DFT results

compound	symmetry	system	theory	remark	result
monoclinic Mo$_{6}$MnFeAl$_{4}$C$_{4}$	Cm	+0.8% [010] uniaxial strain	PBEsol	-	maximum first-shell bond length around manganese 1.941 angstrom; average strain perpendicular to the loading direction -0.194 %
monoclinic MnCo$_{2}$Pt$_{8}$	C2/m	-2% biaxial strain parallel to (100)	PBEsol	-	maximum first-shell bond length around manganese 2.754 angstrom; lattice strain Δd/d$_{0}$ of the (100) planes 2.413 %
monoclinic NaMnO$_{2}$	P2/c	-1.5% [001] uniaxial strain	PBEsol	-	maximum first-shell bond length around manganese 1.921 angstrom; average strain perpendicular to the loading direction 0.338 %
CuMnO2	P-1	+1% uniaxial strain along [100]	HSE06	-	maximum first-shell bond length around manganese 1.933 angstrom; average strain perpendicular to the loading direction -0.265 %
monoclinic Mn$_{2}$Ir	C2/m	under 3 GPa	r2SCAN	-	maximum first-shell bond length around manganese 2.725 angstrom; volumetric change -0.912 %
MnAl6	Cmcm	-	r2SCAN	-	maximum first-shell bond length around manganese 2.612 angstrom
orthorhombic MnFeSn	Pnma	-3.6% biaxial strain parallel to (001)	PBEsol	-	maximum first-shell bond length around manganese 2.729 angstrom; lattice strain Δd/d$_{0}$ of the (001) planes 3.004 %
beta-Mn$_{2}$V$_{2}$O$_{7}$	C2/m	-2.4% biaxial strain parallel to (001)	HSE06	-	maximum first-shell bond length around manganese 2.267 angstrom; lattice strain Δd/d$_{0}$ of the (001) planes 2.427 %
Mn2FePd6	Fmmm	-	PBEsol	not the ground state	maximum first-shell bond length around manganese 2.805 angstrom
orthorhombic MnFeGe	Pmmn	under 6 GPa	r2SCAN	-	maximum first-shell bond length around manganese 3.129 angstrom; volumetric change -4.107 %
MnFe	Cmmm	-1.2% biaxial strain in the (010) plane	PBEsol	doubtful	maximum first-shell bond length around manganese 2.473 angstrom; lattice strain Δd/d$_{0}$ of the (010) planes 1.168 %
orthorhombic Mn$_{2}$Co$_{3}$Si	Cmmm	-	PBEsol	-	maximum first-shell bond length around manganese 2.798 angstrom
orthorhombic MnFe$_{6}$Al$_{5}$	Cmmm	-2% biaxial strain parallel to (001)	PBEsol	-	maximum first-shell bond length around manganese 2.415 angstrom; lattice strain Δd/d$_{0}$ of the (001) planes 2.049 %
orthorhombic MnFe$_{3}$	Pmma	+1.5% [100] uniaxial strain	PBEsol	-	maximum first-shell bond length around manganese 2.804 angstrom; average strain perpendicular to the loading direction -0.425 %
monoclinic Ir$_{4}$Mn	C2/m	under 2 GPa	PBEsol	-	maximum first-shell bond length around manganese 2.686 angstrom; volumetric change -0.587 %
monoclinic MnPt$_{2}$Co$_{3}$	C2/m	-0.75% [010] uniaxial strain	PBEsol	-	maximum first-shell bond length around manganese 2.604 angstrom; average strain perpendicular to the loading direction 0.307 %
orthorhombic CrMn$_{3}$Ni$_{2}$	Amm2	+0.8% biaxial strain parallel to (001)	r2SCAN	-	maximum first-shell bond length around manganese 2.522 angstrom; lattice strain Δd/d$_{0}$ of the (001) planes -0.726 %
orthorhombic Mn$_{2}$NiPdAl$_{4}$	Pmmm	+4.5% biaxial strain parallel to (001)	PBEsol	-	maximum first-shell bond length around manganese 3.346 angstrom; lattice strain Δd/d$_{0}$ of the (001) planes -3.168 %
MnRu3	Pmmn	+2.4% biaxial strain in the (001) plane	r2SCAN	-	maximum first-shell bond length around manganese 2.724 angstrom; lattice strain Δd/d$_{0}$ of the (001) planes -1.579 %
Mn3P	Cmcm	-2.4% uniaxial strain along [010]	PBEsol	-	maximum first-shell bond length around manganese 2.662 angstrom; average strain perpendicular to the loading direction 0.824 %
orthorhombic VMnIrRh	Pmmm	+1.5% biaxial strain parallel to (001)	PBEsol	doubtful	maximum first-shell bond length around manganese 2.671 angstrom; lattice strain Δd/d$_{0}$ of the (001) planes -1.451 %
orthorhombic Mn$_{2}$SeTe	Pmmn	+1% biaxial strain parallel to (001)	r2SCAN	not the ground state	maximum first-shell bond length around manganese 2.966 angstrom; lattice strain Δd/d$_{0}$ of the (001) planes -0.701 %
orthorhombic Mn$_{13}$Fe$_{3}$	Amm2	-2.4% biaxial strain parallel to (100)	PBEsol	doubtful	maximum first-shell bond length around manganese 2.543 angstrom; lattice strain Δd/d$_{0}$ of the (100) planes 2.660 %
orthorhombic NbMnFe	Imma	-	r2SCAN	-	maximum first-shell bond length around manganese 2.377 angstrom